DFT results

SrCaCr2O8 in I-4m2, neutral Cr vacancy (site 1 of 2), 36-atom cell, from the pure elements by r²SCAN => E_form 15.51 eV
ZnCd3S3Te in P1, neutral Te vacancy (next to 2 Cd and 2 Zn), 32 atoms/cell by evGW0@r2SCAN => calculated largest gap near EF 2.108 eV, calculated E_LUMO − E_HOMO 2.108 eV
Ni2Sn3 in P63/mmc, (0001) surface, 6.2 Å film by PBEsol => electronic density of states near the Fermi level (within about 0.2 eV) 0.582 states/eV per atom
GaIr3Y2 in P6_3/mmc, neutral Y vacancy, 36-atom host supercell, chemical potentials taken from the elemental phases by HSE06 (remark: doubtful: it includes the strain energy of another functional's geometry) => E_form 3.47 eV
PbLu2Cl2 in R-3m, 2D slab, 3 monolayers by r2SCAN+D3(BJ) => avg. NN distance rNN 2.829 angstrom, out-of-plane distance between the outermost atoms 24.78 angstrom, avg. interlayer spacing 9.193 angstrom
TaSiP in P4/nmm by r2SCAN+SOC => average volume per atom 15.1 A^3/atom
Bi2Sb2S3Te3 in P2/m, sheet, 2 layers by vdW-DF-cx => electron affinity (EA) 4.98 eV
HfSeTe in Cm, 2D slab, 1L nanosheet by HSE06+D3(BJ) => IP 5.10 eV
hexagonal magnesium diboride, Sn-for-Mg substitution, substitution level 1/24 by r2SCAN+rVV10 => electronic density of states near the Fermi level (within about 0.4 eV) 0.208 states/eV per atom
Al2AgLiSe4 in I-4, neutral Se vacancy, 32-atom host supercell, chemical potentials taken from the elemental phases by SevenNet-l3i5 (machine-learned potential) => E_form 3.44 eV
6R-calcium disilicide, Sr-for-Ca substitution, substitution level 1/8 by optB88-vdW (remark: doubtful: it includes the strain energy of another functional's geometry) => ΔE_sub 0.04 eV
CoNb2Si2 in C2/m, (0 1 0) surface, 5.5-Å-thick slab by r²SCAN => electronic density of states near the Fermi level (within about 0.2 eV) 0.891 states/eV per atom